## W4S5Se3 (P3m1, No. 156)
HSE06+D3(BJ) results
remark: without LO-TO splitting
top optical phonon: 462 cm-1

## Fe2PtPd (P4/mmm)
EAM (force field) results
shear modulus (Hill average): 55.43 GPa
Young's modulus (Hill average): 151.8 GPa
elastic constant C11: 256.1 GPa
elastic constant C12: 171.8 GPa
elastic constant C13: 178.4 GPa
elastic constant C33: 199.3 GPa

## MoSi2-type HfPd2
RPA@r2SCAN results
energy of formation: -0.82 eV/atom

## CdAl2Se3Te (P1)
r2SCAN results
mean electronic relative permittivity: 5.917
long-wavelength refractive index (mean over directions): 2.432